Simulation summary

HSE06+D3 run on LiTlCl4 (space group C2/m, No. 12), sheet, thickness of 3 layers finished: calculated band gap = 3.50 eV
HSEsol run on In2Sn5 (space group Immm, No. 71), (1 0 0)-oriented surface, d_slab = 5.0 Å finished: calculated band gap = 0.00 eV
HSE06 run on Al5AsTe2Se2 (space group Immm) finished: calculated band gap = 0.00 eV
LDA run on ordered Ge0.4Si0.6 (space group C2/c, No. 15), (1 1 0)-oriented surface, 9.3 Å slab, dangling bonds saturated with H finished: calculated band gap = 1.35 eV
HSE06 run on V4AuSiB2 (space group Amm2, No. 38) finished: calculated band gap = 0.00 eV
HSE06 run on Cs2CuAuI6 (space group I4/mmm, No. 139) finished: calculated band gap = 1.60 eV
HSE06 run on ordered InP0.6Sb0.4 (space group C2, No. 5) finished: calculated band gap = 0.77 eV
PBEsol run on Al2Se3 (dialuminum triselenide) (space group Imm2, No. 44), (1 1 0)-oriented surface, d_slab = 10.9 Å finished: calculated band gap = 1.92 eV [experimental value: bulk Al2Se3 (α): band gap 3.1 eV]
BEEF-vdW run on CaIrGaAl (space group R3m, No. 160), (11-20)-oriented surface, d_slab = 4.3 Å finished: calculated band gap = 0.00 eV
HISS run on ZrNb2N (space group P4/nmm), (100) surface, 9.8 Å film finished: calculated band gap = 0.00 eV
HSE06+D3 run on AlSCl (space group P3m1, No. 156), sheet, thickness of 3 layers finished: calculated band gap = 1.80 eV
HSE06 run on Sc2Ge2Te5 (space group Cm, No. 8), (0 1 0)-oriented surface, d_slab = 11.7 Å finished: calculated band gap = 1.76 eV